Calculated properties

r2SCAN+rVV10 on rescaled r2SCAN geometries gives N trapped at a vacancy in Mo (molybdenum) [Im3̄m, cubic] (remark: not checked against measurements) a log10 of the vacancy concentration per host atom required to trap 50% of the N at 100 °C of -27.9, a log10 of the vacancy concentration per host atom required to trap 50% of the N at 400 °C of -15.6 and a log10 of the vacancy concentration per host atom required to trap 50% of the N at 800 °C of -9.8.
r2SCAN+rVV10 on rescaled r2SCAN geometries predicts that N trapped at a vacancy of Al in OsAl [Pm3̄m, cubic] (remark: not checked against measurements; the lone vacancy reconstructs, with one Os atom moved from its own site to a site of Al) has a log10 of the vacancy concentration per host atom required to trap 50% of the N at 100 °C of -10.8, a log10 of the vacancy concentration per host atom required to trap 50% of the N at 400 °C of -6.1 and a log10 of the vacancy concentration per host atom required to trap 50% of the N at 800 °C of -4.0.
RPBE on rescaled r2SCAN geometries gives N trapped at a vacancy of Ru in Ru₂Al₃ [I4/mmm, tetragonal] (remark: not checked against measurements) a log10 of the vacancy concentration per host atom required to trap 50% of the N at 100 °C of -15.7, a log10 of the vacancy concentration per host atom required to trap 50% of the N at 400 °C of -8.9 and a log10 of the vacancy concentration per host atom required to trap 50% of the N at 800 °C of -5.8.
RPBE on rescaled r2SCAN geometries predicts that N trapped at a vacancy of Al in Al₃Sc (scandium trialuminide) [Pm3̄m, cubic] (remark: not checked against measurements) has a log10 of the vacancy concentration per host atom required to trap 50% of the N at 100 °C of -9.4, a log10 of the vacancy concentration per host atom required to trap 50% of the N at 400 °C of -5.5 and a log10 of the vacancy concentration per host atom required to trap 50% of the N at 800 °C of -3.7.
PBEsol on rescaled RPBE geometries gives N trapped at a vacancy in Ni (nickel) [Fm3̄m, cubic] (ferromagnetically ordered) (remark: not checked against measurements) a log10 of the vacancy concentration per host atom required to trap 50% of the N at 100 °C of -6.1, a log10 of the vacancy concentration per host atom required to trap 50% of the N at 400 °C of -3.7 and a log10 of the vacancy concentration per host atom required to trap 50% of the N at 800 °C of -2.6.
PBEsol on rescaled r2SCAN geometries predicts that N trapped at a vacancy of Pt in PtAl2 [Fm-3m] (remark: not checked against measurements; a lower, broken-up form of the interstitial isn't counted) has a log10 of the vacancy concentration per host atom required to trap 50% of the N at 100 °C of -34.1, a log10 of the vacancy concentration per host atom required to trap 50% of the N at 400 °C of -19.2 and a log10 of the vacancy concentration per host atom required to trap 50% of the N at 800 °C of -12.3.
r²SCAN gives N trapped at a vacancy of Ni in Ni₃Si (trinickel silicide) [Pm3̄m, cubic] (remark: not checked against measurements) a log10 of the vacancy concentration per host atom required to trap 50% of the N at 100 °C of -13.0, a log10 of the vacancy concentration per host atom required to trap 50% of the N at 400 °C of -7.6 and a log10 of the vacancy concentration per host atom required to trap 50% of the N at 800 °C of -5.2.
r²SCAN predicts that N trapped at a vacancy of Rh in RhSi (rhodium silicide) [Pnma, orthorhombic] (remark: not checked against measurements) has a log10 of the vacancy concentration per host atom required to trap 50% of the N at 100 °C of -29.7, a log10 of the vacancy concentration per host atom required to trap 50% of the N at 400 °C of -16.6 and a log10 of the vacancy concentration per host atom required to trap 50% of the N at 800 °C of -10.6.
RPBE on rescaled r2SCAN geometries gives N trapped at a vacancy of Ti in TiSi (titanium monosilicide) [Pnma, orthorhombic] (remark: not checked against measurements) a log10 of the vacancy concentration per host atom required to trap 50% of the N at 100 °C of -7.9, a log10 of the vacancy concentration per host atom required to trap 50% of the N at 400 °C of -4.4 and a log10 of the vacancy concentration per host atom required to trap 50% of the N at 800 °C of -2.8.
RPBE on rescaled r2SCAN geometries predicts that N trapped at a vacancy of Si in IrSi [Pnma] (remark: not checked against measurements) has a log10 of the vacancy concentration per host atom required to trap 50% of the N at 100 °C of -13.3, a log10 of the vacancy concentration per host atom required to trap 50% of the N at 400 °C of -7.7 and a log10 of the vacancy concentration per host atom required to trap 50% of the N at 800 °C of -5.1.
r²SCAN gives N trapped at a vacancy in Rh (metallic rhodium) [Fm3̄m, cubic] (remark: not checked against measurements) a log10 of the vacancy concentration per host atom required to trap 50% of the N at 100 °C of -12.8, a log10 of the vacancy concentration per host atom required to trap 50% of the N at 400 °C of -7.4 and a log10 of the vacancy concentration per host atom required to trap 50% of the N at 800 °C of -4.9.